{"compound": "barium lead titanium oxide (Ba₂PbTiO₆)", "space_group": "No. 166", "method": "r²SCAN", "compression modulus [GPa]": 149}
{"compound": "cadmium indium selenide (Cd₁₃In₂Se₁₆)", "space_group": "No. 121", "method": "r2SCAN+rVV10", "compression modulus [GPa]": 43}
{"compound": "sodium lithium antimonide (NaLi₂Sb)", "space_group": "No. 225", "method": "r²SCAN", "compression modulus [GPa]": 31}
{"compound": "lanthanum iridium silicide (La₂IrSi₃)", "space_group": "No. 69", "method": "r2SCAN+rVV10", "compression modulus [GPa]": 106}
{"compound": "niobium nickel thallium antimonide (Nb₄Ni₁₄TlSb₂)", "space_group": "No. 139", "method": "r²SCAN", "compression modulus [GPa]": 94}
{"compound": "copper magnesium oxide (CuMg₄O₅)", "space_group": "No. 139", "method": "r²SCAN", "compression modulus [GPa]": 173}
{"compound": "Ca-Ni-Al compound CaNi₂Al₃", "space_group": "No. 191", "method": "r²SCAN", "compression modulus [GPa]": 102}
{"compound": "niobium molybdenum carbide (NbMoC)", "space_group": "No. 129", "method": "r²SCAN", "compression modulus [GPa]": 274}